Simulation summary

HSE06 + one-dimensional multiphonon theory run on HfZrO₄ (HZO) in Pc, N substitutional on O, on the O site with 2 Hf + 1 Zr neighbours at a mean 2.11 Å, net spin 1 μB at charge +2 and 0 μB at charge +1, in a metastable form at charge +2 (remark: the host also self-traps holes; from an extrapolated curve; other routes probably dominate; such values missed their lab check badly, and real capture can be far faster) finished: direct nonradiative multiphonon hole capture cross section at T = 300 K, initial charge state +1 = 1.7e-18 cm², direct nonradiative multiphonon hole capture cross section at T = 150 K, initial charge state +1 = 4.9e-19 cm², direct nonradiative multiphonon hole capture cross section at T = 450 K, initial charge state +1 = 2.8e-18 cm², Cp (300 K, direct multiphonon capture, defect charge q = +1 before capture) = 1.2e-11 cm³/s, thermal activation energy of σp near 300 K, hole capture by the defect in charge state +1 = 0.04 eV